DFT results

| compound | symmetry | case | theory | remark | result |
|---|---|---|---|---|---|
| (100) CsCuF₃ surface | P4/mbm, tetragonal | 12.9 Å film | r²SCAN+rVV10 | - | net magnetic moment 0.2 μB/atom |
| Ta2Co | I4/mcm | Li substituting for Co, 1 in 8 | r²SCAN | - | density of states within about 0.4 eV of the Fermi level 0.900 states/eV per atom |
| AgSbS₂ (silver antimony sulfide) | Pnma, orthorhombic | (010) slab, 9.6 Å film | HSEsol+SOC | - | ionization energy 6.1 eV |
| NiAs-type niobium monosulfide | - | - | GGA-PBEsol | - | density of states within about 0.4 eV of the Fermi level 0.611 states/eV per atom |
| ordered CdS₀.₅Te₀.₅ | P3m1, trigonal | N_{S} (site 2 of 3), 1 in 9 | PET-MAD-S 1.6 (machine-learned potential) | - | substitution energy 3.5 eV |
| HfNb2C2 | C2/m | Zr substituting for Hf, 1 in 7 | r²SCAN | - | density of states within about 0.4 eV of the Fermi level 0.314 states/eV per atom |
| Cu₃LiTe₄Ti | P4̄3m, cubic | neutral V_{Cu}, 36-atom cell, from the pure elements | HSE06 | doubtful: it includes the strain energy of another functional's geometry | formation energy 1.5 eV |
| TaW2Mo2 | R-3m | (0001) surface, 4.6 Å film | HSE06 | doubtful: it includes the strain energy of another functional's geometry | surface energy 3.2 J/m2 |
| (110) ordered HgSe₀.₅Te₀.₅ surface | Pmn2₁, orthorhombic | 12.0 Å film | HSE06 | doubtful: the cells may differ in a second way, such as a distortion that only some of them made, so their differences needn't come from the stated change | electron affinity 4.1 eV |
| ordered Hg₀.₅Zn₀.₅S₀.₇₅Te₀.₂₅ | Pm, monoclinic | Br_{Te} (next to 3 Hg and 1 Zn), 1 in 4 | r²SCAN | - | substitution energy -0.5 eV |
| CoFe₂Ni₅ | Pbam, orthorhombic | - | GGA-PBEsol | - | density of states within about 0.4 eV of the Fermi level 0.807 states/eV per atom; spin polarisation near the Fermi level -51.42 %; largest spin moment on one atom 2.797 μB |
| CHf₂N₄ | P3̄m1, trigonal | - | mTASK | - | calculated band gap 3.4 eV |
| ZnGa2GeO6 | P-3m1 | neutral O vacancy (next to 3 Ga), 40-atom cell, from the pure elements | vdW-DF-cx | doubtful: it includes the strain energy of another functional's geometry | formation energy 4.1 eV |
| CCr₂O | Cmcm, orthorhombic | - | GGA-PBEsol | doubtful: the cells may be in different spin or electronic states, so their differences needn't come from the stated change | volume 9 Å³/atom |
| (100) CdHg₂O₆Se surface | P1̄, triclinic | 11.9 Å film | r²SCAN | - | mean distance to the nearest neighbour 1.863 Å; distance between the film's outermost nuclei 11.20 Å; shortest distance between two atoms 1.623 Å |
| Ba₃CrN₃ | P6₃/m, hexagonal | C_{N}, 1 in 12 | r²SCAN | - | lattice constant a 8.331 Å; lattice constant c 5.466 Å; mean distance from the doped site to its nearest neighbour 1.759 Å; change in volume per atom 0.468 % |